According to HSE06 ΔSCF, an O atom (bonded to 3 Al at 1.74 to 1.91 Å; 2.8 Å from the defect's centre; 3.2 Å into the amorphous Al2O3 from the interface) at an O vacancy with added N (charge 0; spin moment 1 μB; 5.3 Å into the amorphous Al2O3 from the interface) in a stack of amorphous Al2O3 on amorphous In3GaZn2O8 (remark: atoms' shifts narrowly missed their lab check; one small model of the interface; the mean of any spin-split line) has a ΔEB(O 1s) relative to the same atom in the defect-free system of -0.12 eV.

At the harmonic transition-state theory on rev-vdW-DF2 level, BH* dissociation to B* and H* on the Ru(10-15) surface (remark: this method missed its lab check on barriers) shows a log₁₀ of the forward rate constant kf (s⁻¹) at 200 °C of 11.4, a log₁₀ of the forward rate constant kf (s⁻¹) at 300 °C of 11.7, a log₁₀ of the forward rate constant kf (s⁻¹) at 400 °C of 11.9 and a log₁₀(k_−1/s⁻¹), reverse step, per site with θ = 1 for each reacting adsorbate, T = 300 °C of 9.5.

According to transition-state theory on r2SCAN+rVV10, the reaction O-H* + BuCCH → O-(BuCCH·H)* (BuCCH = 1-hexyne) on methylated amorphous SiO2 (a model of SiOCH), with 2.8 Si-CH3 and 1.4 OH per nm² (1.45 nm² cell, gas at 10 Pa) (remark: this method missed its lab check on sticking probabilities; one patch of a glass that a learned potential made; the slab may have a lower form) has a log10 of the site-normalized net reaction rate in s⁻¹ at 150 °C, with competing channels neglected of -15.6, a log10 of the site-normalized net reaction rate in s⁻¹ at 250 °C, with competing channels neglected of -12.8, a log10 of the site-normalized net reaction rate in s⁻¹ at 350 °C, with competing channels neglected of -10.9 and a log10 of the site-normalized net reaction rate in s⁻¹ at 450 °C, with competing channels neglected of -9.5.

According to PBE0-D3(BJ)//ωB97X-D3(BJ), gaseous SeCl3 (name: selenium trichloride) (remark: not checked against measurements) has an ionisation energy (vertical) of 9.50 eV, an AIE of 8.15 eV, an electron affinity (vertical) of 2.89 eV and an anion vertical electron detachment energy (VEDE) of 4.08 eV.

At the rev-vdW-DF2 level, SiH3 on Cl-precovered Rh(111) (7.0 Cl/nm²) (1.01 nm² cell) (remark: this method missed its lab check on clean surfaces; an adsorbed state may be short-lived) shows a formation energy referenced to gas-phase SiH4 and H2 of -1.02 eV.

According to r2SCAN+rVV10 with HSE06 band edges, W on Al's site in AlSb (F-43m) has a ZPL energy for hole capture by the 0 charge state of 0.95 eV, a Franck–Condon relaxation energy on hole trapping by the 0 charge state of 0.17 eV, a mean phonon energy Eph for capture of a hole by the 0 charge state of 23 meV, a lower bound on the electron–phonon coupling strength (Huang–Rhys S) for hole capture at defect charge 0 of 7.2, a classical barrier height Eb for nonradiative h⁺ capture at q = 0 of 0.93 eV and a luminescence band width at 300 K for capture of a hole by the defect with charge 0 of 0.23 eV.

According to HSE06 hybrid DFT, an unsaturated bond on a Si atom bonded to three C atoms, close to the interface of SiO2 on 4H-SiC(11-20) (0.8 Å into the 4H-SiC from interface 1) (remark: one site in one model; this method failed its lab check) has an effective correlation energy U_eff at charge state 0 of 1.25 eV.

At the r2SCAN+rVV10//rev-vdW-DF2 level, the reaction Ir(C2H4)2(acac)(g) + 3/2 N2H4(g) → Ir(s) + 2 C2H4(g) + 3 HCN(g) + 2 CO(g) + 5 H2(g) (acac: acetylacetonate) (remark: this method missed its lab check, putting depositions too far uphill) shows a reaction energy (electronic) of 7.43 eV, a free energy change of the reaction at 200 °C, 1 bar of each gas of -0.61 eV, a free energy change of the reaction at 300 °C, 1 bar of each gas of -1.96 eV and a free energy change of the reaction at 400 °C, 1 bar of each gas of -3.33 eV.

According to RPBE-D3//r2SCAN+rVV10, Si(nPr)Cl3 adsorbed on bare α-MoO3(010) (coverage 0.77 per nm², intact) (remark: not checked against measurements) has an adsorption energy E_ads (negative = exothermic) of -0.40 eV.

According to PBE0-D3(BJ)//ωB97X-D3(BJ), the gas-phase reaction Hf(CH3O)3Cp + Si(OH)(CH3)(OSiH3)2 → Hf(OSi(CH3)(OSiH3)2)(CH3O)2Cp + CH3OH (second reactant: a molecular model of a silanol beside a methyl; surface modeled: a low-k organosilicate) (remark: not checked against measurements) has an enthalpy of reaction at 298 K of -37.9 kJ mol⁻¹.

At the DFT (PBEsol) level, MoGe2 (Pnma) (r2SCAN structure, axes b < a < c) shows a ρ₀λ product along a (constant mean free path approximation) of 86.4 ×10⁻¹⁶ Ω m², a ρ₀λ product along b (constant mean free path approximation) of 65.9 ×10⁻¹⁶ Ω m², a product of bulk resistivity and electron mean free path for current along c, with constant mean free path of 81.2 ×10⁻¹⁶ Ω m² and a ρλ (constant λ, from direction-averaged σ) of 76.8 ×10⁻¹⁶ Ω m².

At the r2SCAN meta-GGA level, Cu substituting for Al at the Σ3 (112)[1-10] symmetric tilt grain boundary in L12 Al3Sc (substituting for Al 0.4 Å from the boundary plane, one solute atom per 1.64 nm²) (remark: not checked against measurements) shows an E_seg vs. substitutional solute in bulk Al3Sc (E_seg < 0: segregation favored) of 0.00 eV.

According to harmonic transition-state theory on rev-vdW-DF2, the reaction Si3H8* + Br* → SiH3SiH2SiH2* + HBr* on Si-terminated tetragonal MoSi2(112) (remark: this method missed its lab check on barriers) has a log10 of the forward reaction rate per site in s⁻¹ at unit coverages and 200 °C of -0.3, a log10 of the forward reaction rate per site in s⁻¹ at unit coverages and 300 °C of 1.9, a log10 of the forward reaction rate per site in s⁻¹ at unit coverages and 400 °C of 3.4 and a log₁₀(k_−1/s⁻¹), reverse step, per site with θ = 1 for each reacting adsorbate, T = 300 °C of 7.2.

According to CCSD(T)//ωB97X-D3(BJ), the electron-induced heterolytic dissociation W(CO)2(NO) → W(CO)(NO)⁻ + CO⁺ in the gas phase (remark: not checked against measurements; some of this molecule's thresholds have a large triples correction) has a minimum energy thermochemically required for the reaction at 0 K of 13.76 eV.

At the transition-state theory on optB88-vdW//r2SCAN+rVV10 level, the reaction Ru(dmbd)(CO)3 → C9H9O3Ru* + H* (by C-H scission; Ru(dmbd)(CO)3 = tricarbonyl(2,3-dimethylbutadiene)ruthenium) on bare Pt(111) (1.07 nm² cell, gas at 10 Pa) (remark: r2SCAN+rVV10 missed its lab check on sticking probabilities; its electronic state is in doubt; with estimated vibrations) shows a log10(k_rev/s⁻¹) at 250 °C of 7.1 and a lg of the reactive collision probability at the surface at 250 °C of 0.0.

According to r2SCAN+rVV10, the band of the rock of CH3 bonded to N (the 4th highest in wavenumber of 4 such; one mode per cell) at the reacting site after the step N-H* + SiMe3(NMe2) → N-SiMe2(NMe2)* + CH4 on β-Si3N4(0001) with NH2 and NH coverages of 6.0 and 6.0 nm⁻² (1.5 nm² cell) (remark: not checked against measurements; the product may have lower forms) has an infrared intensity I⊥ (per cell, field perpendicular to the surface plane) of 0.3 km/mol.

At the HSE06 on r2SCAN geometries level, an O atom (bonded to 4 In and 1 Zn; to 3 In and 1 Zn without the defect; 3.89 Å from the defect) at an O vacancy holding one H (charge +1; as H on metal; the missing O was bonded to 3 In and 1 Ga; nearest metals In at 2.0 Å, In at 2.2 Å, In at 2.3 Å, Ga at 2.8 Å and Zn at 3.2 Å) in a-InGaZnO (In:Ga:Zn = 3:1:2) (remark: such values missed their lab check; a learned potential made the glass; the sign means little, as η is near 1) shows a ¹⁷O NMR quadrupolar coupling parameter C_Q of 1.72 MHz.

At the optB88-vdW//r2SCAN+rVV10 level, SiH2Cl2 adsorbed on amorphous Al2O3 with 7.2 OH per nm² (1.11 nm² cell) (remark: not checked against measurements; includes a surface proton's move; one patch of a glass that a learned potential made; the slab has a lower form) shows a molecular ΔE_ads (negative for binding) of -1.08 eV.

At the LAK on r2SCAN geometries level, a Zn atom (neighbours O at 1.93, 1.94 and 2.04 Å; nearest metal Zn at 2.71 Å; 1.97 Å from the defect) at an O vacancy (charge +1; the missing O was bonded to 4 Zn; nearest metals Zn at 1.8 Å, Zn at 2.0 Å, Zn at 2.2 Å, Zn at 2.7 Å and Zn at 3.6 Å) in amorphous Ga-Zn oxide (Ga:Zn = 1:5) (remark: a learned potential made the glass; this form is never the stable one in HSE06) shows a local s spin magnetization inside the PAW sphere of 0.041 electrons, a p-orbital spin population in the atom's PAW sphere of 0.051 electrons and a d-orbital spin population in the atom's PAW sphere of 0.008 electrons.

According to PBEsol on r2SCAN+rVV10 geometries, the W/o-Hf0.5Zr0.5O2/W stack in short circuit ((001)-oriented Pca2_1 film, (110)-oriented metal) (8 cation planes thick, ordered alloy, bcc W strained to fit the film, abrupt single-domain model, polarization counted from cubic fluorite, with La in place of all the outermost cations and 1/2 O removed for each outermost cation at its top interface, polarized away from the top interface) (remark: not checked against measurements) has a ΔΦBn (top interface, vs. stoichiometric interface) of 0.60 eV.

According to ωB97M-V//ωB97X-D3(BJ), gaseous HfCl(OH) (name: chloro(hydroxo)hafnium) (remark: the spin-orbit correction may lower a closed shell slightly too much) has a ground-state multiplicity of 1.

According to RPBE//r2SCAN+rVV10, the reaction SiH3* → SiH* + H2(g) (elimination from an adsorbed fragment; the group's H leaves with one of its own H atoms) at the two atoms of one dimer (Ge-SiH3 and Ge-H) on otherwise H-covered Si(001)-2×1 (2.36 nm² cell) (remark: not checked against measurements; other bonds change too) has an energy of reaction to the separated products of 1.78 eV, a reaction energy to the adsorbed products, before desorption of 1.83 eV and an energy needed to release the adsorbed product into the gas phase of -0.05 eV.

According to B3LYP-D4/C-PCM, the aqueous cleavage of the Zr-N bond of Zr(OH)3-NHZr(OH)3 (a cluster model of the oxidised surface of a nitride of Zr) by water (3 further explicit waters, in pure water, hydrolysis) (remark: this method missed its lab check; rough, as its top isn't a saddle; the metal has fewer neighbors than in many solids, so may react far more easily than its film; the metal may hold too few waters; ωB97M-V's barriers on metals are below measured ones; forms with a further bridge, which can be much lower, were left out) has a Gibbs free energy increase at 25 °C between the two points that define the ωB97M-V barrier of 37.1 kJ mol⁻¹.

At the DFT (PBEsol) level, a random distribution of B on the Si sublattice of nickel monosilicide (NiSi) (Pnma) (6.2 per 100 lattice sites, or 12% of the Si sites) (remark: a cell changed shape, which a film might not allow) shows a shortest B–B distance of 2.39 Å, a closest B···Si contact of 2.36 Å, a closest B···Ni contact of 2.02 Å, a shortest Si–Si distance of 2.50 Å, a closest Si···Ni contact of 2.18 Å and a shortest Ni–Ni distance of 2.40 Å.

At the ωB97M-V//ωB97X-D3(BJ) level, gaseous Ni(EtCp)(OH) (name: (ethylcyclopentadienyl)(hydroxo)nickel) shows a ground-state multiplicity of 3.

At the PBE0-D3(BJ)//ωB97X-D3(BJ) level, the CoI⁻ + O dissociation channel of electron attachment to an isolated CoOI molecule (remark: not checked against measurements; a ground state's spin is unsure) shows a minimum energy thermochemically required for the reaction at 0 K of 2.50 eV.

At the r2SCAN+rVV10 level, AlMe2(OiPr) adsorbed on hydroxylated monoclinic HfO2(-111), with 2.3 terminal OH and 2.3 bridging OH per nm² (coverage 0.76 per nm², intact) shows a maximum adsorption-induced C–O bond length change of 0.041 Å.

According to r2SCAN + Landauer transport, the Σ57 (774)[1-10] symmetric tilt grain boundary in bcc Mo (remark: this method missed its lab check) has a RA product of 0.922 fΩ m², a mean electron reflectivity of 52.6 % and a Landauer conductance per unit area of 0.5700 ×10¹⁵ S/m².

At the r2SCAN meta-GGA level, aluminum on the boron site in h-boron nitride (at the measured lattice, charge 0) (remark: such values missed their lab check) shows an initial-state N 1s core-level shift (CLS) in binding energy vs. pristine bulk, mean over 3 atoms 1.7 Å from the defect centre of -1.27 eV, an initial-state N 1s core-level binding energy shift relative to the pristine crystal for an atom 2.1 Å from the defect center of 1.43 eV, an initial-state N 1s core-level shift (CLS) in binding energy vs. pristine bulk, mean over 2 atoms 3.0 Å from the defect centre of -0.11 eV and an initial-state N 1s core-level binding energy shift relative to the pristine crystal for an atom 3.5 Å from the defect center of 0.38 eV.

According to a collision-limit estimate on ωB97M(2)//PBE0-D3(BJ) with Lindemann falloff, the gas-phase reaction Cu(Me-amd) → Cu + Me-amd (Me-amd: N,N'-dimethylacetamidinate) (remark: not checked against measurements) has a log k upper limit (base 10, k in s⁻¹) at 300 °C and 100 Pa N2 of -8.5.

According to r2SCAN meta-GGA, substitutional silicon in titanium (Ti) (P6_3/mmc) (remark: not checked against measurements) has a dissolution energy of Si, referenced to bulk Si of -1.52 eV.

According to DFT (PBEsol), the band of the symmetric Si-H stretch of SiH3 bonded to Ge (one mode per cell) at the reacting site after the step SiH4(g) → SiH3* + H* (at the two atoms of one dimer (bare Ge and bare Ge)) on Si(001)-2×1 with all other surface sites capped by H (2.4 nm² cell) (remark: not checked against measurements; the product may have lower forms) has an infrared intensity I⊥ (per cell, field perpendicular to the surface plane) of 19 km/mol.